Cs3H2Br [P-3m1], Rb substituting for Cs (next to 6 H), 1 in 12
functional: GGA-PBEsol
substitutional energy: 0.10 eV

LaRh2P2 [Cmme, #67], yttrium-for-lanthanum substitution (Y_La), sublattice concentration 1/6
functional: r2SCAN+SOC
substitutional energy: 0.25 eV

SnSi3CGe3 [R3m, #160], indium-for-tin substitution (In_Sn), sublattice concentration 1/4
functional: GGA-PBEsol
substitutional energy: 0.04 eV

MoSi2 [Pnma, #62], aluminum-for-silicon substitution (Al_Si) (10-fold site), sublattice concentration 1/16
functional: LDA
substitutional energy: 0.47 eV

ordered Hg0.6Zn0.4Te [Cm, #8], chlorine-for-tellurium substitution (Cl_Te) (site 4 of 5), sublattice concentration 1/15
functional: SOGGA
remark: doubtful: it includes the strain energy of another functional's geometry
substitutional energy: 0.36 eV

SrHfP2 [R3m, #160], tellurium-for-phosphorus substitution (Te_P) (6-fold site), sublattice concentration 1/14
functional: r2SCAN+SOC
remark: doubtful: it includes the strain energy of another functional's geometry
substitutional energy: 0.36 eV

cubic Laves phase TaCo2, platinum-for-tantalum substitution (Pt_Ta), sublattice concentration 1/8
functional: GGA-PBEsol
substitutional energy: -0.43 eV

CoAu2In2 [P3m1, #156], gallium-for-gold substitution (Ga_Au) (11-fold site), sublattice concentration 1/12
functional: GGA-PBEsol
substitutional energy: 0.23 eV

Hf3ZrTiN5 [R3m, #160], selenium-for-nitrogen substitution (Se_N) (site 2 of 5), sublattice concentration 1/20
functional: PET-OMat-S (machine-learned potential)
substitutional energy: 5.02 eV

CdIn2O4 [I4_1/amd, #141], sodium-for-cadmium substitution (Na_Cd), sublattice concentration 1/4
functional: vdW-DF-cx
remark: doubtful: it includes the strain energy of another functional's geometry
substitutional energy: 0.93 eV

fergusonite LuNbO4 [C2/c], Ca substituting for Lu, 1 in 4
functional: r2SCAN+D3(BJ)
substitutional energy: 4.26 eV

ScRhAu2 [P4/mmm, #123], zirconium-for-scandium substitution (Zr_Sc), sublattice concentration 1/8
functional: r2SCAN+SOC
remark: doubtful: it includes the strain energy of another functional's geometry
substitutional energy: 0.75 eV